When interstitial H near the interface of amorphous SiO2 on β-Ga2O3(010) (0.6 Å into the amorphous SiO2 from interface 2, bonded to 1 O at charge +1, bonded to 1 Ga at charge -1) is calculated with TASK (remark: one site in one model; shallow levels aren't counted), the equilibrium charge state for E_F at E_V of β-Ga₂O₃ is 1 e and the stable charge with the Fermi level at the CBM of β-Ga₂O₃ is -1 e.

We ran TASK on N on O's site near the interface of amorphous Al2O3 on β-Ga2O3(-201) (1.1 Å into the β-Ga2O3 from interface 1) (remark: one site in one model; shallow levels aren't counted) and found that its equilibrium charge state for E_F at E_V of β-Ga₂O₃ is 1 e and its stable charge with the Fermi level at the CBM of β-Ga₂O₃ is -1 e.